crystal  space group  theory  result
AlPt6Mn  P4/mmm  r2SCAN  field gradient Vzz (Mn) 0.11 ×10²¹ V/m²; field gradient's asymmetry (Mn) 0.00; quadrupole coupling size (Mn) 0.878 MHz; highest NQR line (Mn) 0.263 MHz; field gradient Vzz (Al) -0.19 ×10²¹ V/m²; field gradient's asymmetry (Al) 0.00
PuPtSrO6  P-31c  r2SCAN  field gradient Vzz (Sr) -6.42 ×10²¹ V/m²; field gradient's asymmetry (Sr) 0.17; quadrupole coupling size (Sr) 47.4 MHz; highest NQR line (Sr) 7.88 MHz; field gradient Vzz (O) 10.8 ×10²¹ V/m²; field gradient's asymmetry (O) 0.61
EuSrI2F2  P4mm  r2SCAN+rVV10  field gradient Vzz (Sr) 3.71 ×10²¹ V/m²; field gradient's asymmetry (Sr) 0.00; quadrupole coupling size (Sr) 27.3 MHz; highest NQR line (Sr) 4.56 MHz; field gradient Vzz (Eu) 8.23 ×10²¹ V/m²; field gradient's asymmetry (Eu) 0.00
Rh2SbTe2  P63/mmc  r2SCAN+rVV10  field gradient Vzz (Te) -4.61 ×10²¹ V/m²; field gradient's asymmetry (Te) 0.00